Within rVV10, a substitutional As impurity at the Se site (As_Se) (site 2 of 2) in Ti3S4Se2 (P3m1, no. 156) (on 1 of 8 sublattice sites) is found to have an electronic DOS in a window of about ±0.4 eV centered on the Fermi energy of 0.325 states/eV per atom.

Within DFT (LDA), a substitutional Br impurity at the Te site (Br_Te) in HfTe4 (hafnium telluride) (C2/c, no. 15) (on 1 of 24 sublattice sites) is found to have an electronic DOS in a window of about ±0.4 eV centered on the Fermi energy of 0.285 states/eV per atom.